First-principles data

Q: What does r2SCAN on r2SCAN+rVV10 geometries give for a surface Si atom (bonded to 4 O; 4.1 Å below the surface's top heavy atom; one of 6 alike) of amorphous SiO2 with 2.1 OSiMe3 and 2.1 OH per nm² (remark: one small patch, and a learned potential made the glass; the surface is metastable, as it has a lower form)?
A: The Bader effective charge of silicon in the ground state is 3.23 e, the Bader charge of Si with the core hole (hole charge included) is 3.50 e and the highest minus lowest initial-state Si 2p3/2 core-level shift (CLS) among like atoms is 0.57 eV.

Task: estimate the r2SCAN result for the Va_Si–H_i center in zinc blende Si0.5Ge0.5 (an ordered alloy, charge -3) (remark: leaves out electrons in basins with no nucleus).
Answer: ⟨q_Bader⟩ over 4 Si atoms at 3.9 Å from the defect centre 0.32 e, q_Bader(Si) for one atom 4.2 Å from the defect center 0.32 e and ⟨q_Bader⟩ over 2 Si atoms at 4.3 Å from the defect centre 0.32 e

Task: estimate the r2SCAN on r2SCAN+rVV10 geometries result for a surface Si atom (bonded to H and 2 Si, and to O of the adsorbate; 0.1 Å above the adsorbate-free surface's top heavy atom) beside reacted CF3COOH (inserted into a surface Si-Si bond) on Si(100)-(2×1) with two H atoms per dimer, one at each end (coverage 0.85 per nm²) (remark: other products may be lower).
Answer: Bader effective charge of silicon in the ground state 1.39 e and Bader charge of Si with the core hole (hole charge included) 0.44 e

Task: estimate the r2SCAN on r2SCAN+rVV10 geometries result for a surface Si atom (bonded to 4 N, and to N of the adsorbate; 1.7 Å below the adsorbate-free surface's top heavy atom) beside intact adsorbed NH3 on amorphous Si3N4 with 4.3 NH2 and 4.3 NH per nm² (coverage 0.86 per nm²) (remark: one small patch, and a learned potential made the glass; the surface is metastable, as it has a lower form).
Answer: Bader effective charge of silicon in the ground state 3.06 e and Bader charge of Si with the core hole (hole charge included) 2.88 e

Task: estimate the r2SCAN result for the Ge_Al–Si_Al center in α-Al2O3 in #167 (charge -2, atom: Si with 3 O at 1.63 Å and 1 Ge at 2.21 Å, part of the defect).
Answer: ground-state partial charge on silicon from Bader analysis 2.54 e

Task: estimate the r2SCAN result for cubic CoSi2 in #225 (fluorite-type structure).
Answer: Bader charge of Si (on the site beside 4 Co and 6 Si) 0.61 e and Bader charge of Co (on the site beside 8 Si) -1.21 e

Q: What does r2SCAN give for the Cl_C–H_i center in 4H-SiC in #186 (4H polytype, charge +2, on the C site with 4 Si at 1.89 Å)?
A: The q_Bader(Si) for one atom 0.5 Å from the defect center is 2.71 e, the ⟨q_Bader⟩ over 3 C atoms at 1.9 Å from the defect centre is -2.71 e, the ⟨q_Bader⟩ over 2 Si atoms at 3.0 Å from the defect centre is 2.73 e, the q_Bader(Si) for one atom 3.1 Å from the defect center is 2.73 e, the ⟨q_Bader⟩ over 2 Si atoms at 3.4 Å from the defect centre is 2.71 e and the q_Bader(Si) for one atom 3.5 Å from the defect center is 2.72 e.

Q: What does r2SCAN give for the Va_O–Va_O center in tetragonal ZrSiO4 in #141 (charge 0, atom: Si with 2 O at 1.69 Å, 1.5 Å from the defect) (remark: the vacancy's electrons may be shared out unevenly)?
A: The ground-state partial charge on silicon from Bader analysis is 0.93 e and the defect-induced change in the Bader charge on silicon is -2.26 e.

Q: What does r2SCAN on r2SCAN+rVV10 geometries give for a Si atom (in H9NSi3; bonded to 2 H and N, and to O of the surface) of reacted trisilylamine (rearranged) on bare (100) face of MgO (coverage 0.71 per nm²) (remark: other products may be lower)?
A: The Bader effective charge of silicon in the ground state is 2.88 e, the Bader charge of Si with the core hole (hole charge included) is 2.47 e and the extra electrons in the adsorbate's Bader volumes with the core hole relative to the ground state (overestimate of charge transfer) is 0.30.

Q: What does r2SCAN give for an additional silicon atom in the amorphous Ti35Al15N50 matrix (relaxed from the largest voids, mean over sites) (remark: a learned potential made the glass)?
A: The atoms-in-molecules (AIM) charge on Si in its relaxed site is 2.39 e, the Bader volume of Si at its equilibrium site is 7.2 Å^3, the magnetic moment of Si at rest (not at a saddle point) is 0.0 Bohr magnetons and the separation of the silicon atom from its closest neighbor in the relaxed state is 1.75 Å.

Q: What does r2SCAN give for Si_Cu at the (111) extrinsic stacking fault in cubic Cu in #225?
A: The silicon Bader net charge at the nearest site to the fault plane is 0.10 e, the dNN(Si), site closest to fault plane is 2.522 Å, the silicon Bader net charge away from the fault (bulk-like site) is 0.10 e, the Si nearest-neighbour distance far from the fault plane is 2.521 Å and the defect relaxation volume away from the fault, in the bulk-like region is 0.7 Å^3.

Task: estimate the r2SCAN on r2SCAN+rVV10 geometries result for a surface Si atom (bonded to 4 Ni and Si, and to C of the adsorbate; 0.2 Å above the adsorbate-free surface's top heavy atom; one of 2 alike) beside intact adsorbed NiCp2 on bare NiSi (010) substrate (Pnma axes, b < a, c) (coverage 0.89 per nm²) (remark: the thin slab distorts; the surface is metastable, as it has a lower form; partly dissociated, with a bond stretched by over 18%).
Answer: Bader effective charge of silicon in the ground state 0.84 e and Bader charge of Si with the core hole (hole charge included) -0.12 e

Q: What does r2SCAN give for Si_Rh at the (111) intrinsic stacking fault in cubic Rh in #225?
A: The silicon Bader net charge at the nearest site to the fault plane is 0.66 e, the dNN(Si), site closest to fault plane is 2.644 Å, the silicon Bader net charge away from the fault (bulk-like site) is 0.66 e, the Si nearest-neighbour distance far from the fault plane is 2.657 Å and the defect relaxation volume away from the fault, in the bulk-like region is -1.7 Å^3.

Task: estimate the r2SCAN on r2SCAN+rVV10 geometries result for a surface Si atom (bonded to 4 Ti and 2 Si, and to Si of the adsorbate; level with the adsorbate-free surface's top heavy atom) beside reacted Si2H6 (split into 2 × SiH3 (on Si and Ti)) on pristine C54 TiSi2(001) (coverage 0.64 per nm²) (remark: the thin slab distorts; the surface is metastable, as it has a lower form; other products may be lower).
Answer: Bader effective charge of silicon in the ground state -0.47 e and Bader charge of Si with the core hole (hole charge included) -1.27 e

Q: What does r2SCAN on r2SCAN+rVV10 geometries give for a Si atom (bonded to O and 3 C) of intact adsorbed SiMe3(OEt) on bare Mo(110) surface (coverage 0.89 per nm²)?
A: The Bader effective charge of silicon in the ground state is 2.88 e.

Task: estimate the r2SCAN on r2SCAN+rVV10 geometries result for a Si atom (in SiH; bonded to H, and to O and 2 Ir of the surface) of reacted SiH2 (split into SiH (on Ir and O) and H (on Ir)) on (2×2) phase of fcc-site O on Ir(111) at 1/4 ML coverage (coverage 0.98 per nm²) (remark: other products may be lower).
Answer: Bader effective charge of silicon in the ground state 2.44 e, Bader charge of Si with the core hole (hole charge included) 1.49 e and extra electrons in the adsorbate's Bader volumes with the core hole relative to the ground state (overestimate of charge transfer) 1.63

Task: estimate the r2SCAN on r2SCAN+rVV10 geometries result for a Si atom (in Cl3Si; bonded to 3 Cl, and to N of the surface) of reacted SiCl4 (split into Cl3H2NSi (with NH2 from the slab, with no bond to the surface) and Cl (on Al)) on AlN(0001) with 0.75 ML NH2 and 0.25 ML NH3 together capping every top Al atom (coverage 1.00 per nm²) (remark: the slab has an unscreened polarization field; other products may be lower).
Answer: Bader effective charge of silicon in the ground state 2.96 e, Bader charge of Si with the core hole (hole charge included) 2.56 e and extra electrons in the adsorbate's Bader volumes with the core hole relative to the ground state (overestimate of charge transfer) 0.32

Q: What does r2SCAN on r2SCAN+rVV10 geometries give for a Si atom (bonded to 2 N and 2 C) of intact adsorbed SiMe2(NMe2)2 on bare Co(0001) surface (coverage 1.19 per nm²)?
A: The Bader effective charge of silicon in the ground state is 2.90 e.

Task: estimate the r2SCAN on r2SCAN+rVV10 geometries result for a Si atom (in C6H14NSi; bonded to N, and to O and 2 Ru of the surface) of reacted SiH3(NiPr2) (split into C6H14NSi (on O and Ru) and 3 × H (on Ru)) on Ru(0001), with a quarter layer of O in hcp hollows (2×2) (coverage 0.99 per nm²) (remark: other products may be lower).
Answer: Bader effective charge of silicon in the ground state 2.27 e, Bader charge of Si with the core hole (hole charge included) 1.73 e and extra electrons in the adsorbate's Bader volumes with the core hole relative to the ground state (overestimate of charge transfer) 1.39

Q: What does r2SCAN give for the C_O–Si_Hf center in m-HfO2 (charge +2, on the O site with 3 Hf at 2.04 to 2.14 Å, atom: Si with 4 O at 1.72 to 1.86 Å and 1 C at 1.84 Å, part of the defect)?
A: The ground-state partial charge on silicon from Bader analysis is 3.08 e.

Q: What does r2SCAN give for the Va_O–H_i center in orthorhombic Si2N2O in #36 (charge -1, atom: Si with 1 H at 1.55 Å, 3 N at 1.79 to 2.02 Å and 1 Si at 2.45 Å, 1.2 Å from the defect)?
A: The ground-state partial charge on silicon from Bader analysis is 2.48 e and the defect-induced change in the Bader charge on silicon is -0.65 e.

Task: estimate the r2SCAN on r2SCAN+rVV10 geometries result for a Si atom (bonded to 4 N) of gaseous tetrakis(dimethylamino)silane (Si(NMe2)4) (isolated molecule).
Answer: Bader effective charge of silicon in the ground state 3.09 e and Bader charge of Si with the core hole (hole charge included) 3.08 e

Task: estimate the r2SCAN result for the Si_B–H_i center in c-BN (charge 0, atom: Si with 1 H at 1.41 Å and 4 N at 1.71 to 1.76 Å, part of the defect).
Answer: ground-state partial charge on silicon from Bader analysis 3.07 e

Q: What does r2SCAN give for Si solute atom at an As lattice site, coherent TB on (111), in cubic InAs in #216 (a rotation twin, charge -1)?
A: The silicon Bader net charge at the nearest site to the fault plane is -0.43 e, the dNN(Si), site closest to fault plane is 2.557 Å, the silicon Bader net charge away from the fault (bulk-like site) is -0.43 e and the Si nearest-neighbour distance far from the fault plane is 2.557 Å.

Task: estimate the r2SCAN on r2SCAN+rVV10 geometries result for a Si atom (in C3H9Si; bonded to 3 C, and to O of the surface) of reacted SiMe3Cl (split into C3H9Si (on O) and Cl (on Zn)) on clean amorphous InGaZnO4 surface (coverage 0.86 per nm²) (remark: one small patch, and a learned potential made the glass; other products may be lower).
Answer: Bader effective charge of silicon in the ground state 2.88 e, Bader charge of Si with the core hole (hole charge included) 2.15 e and extra electrons in the adsorbate's Bader volumes with the core hole relative to the ground state (overestimate of charge transfer) 0.23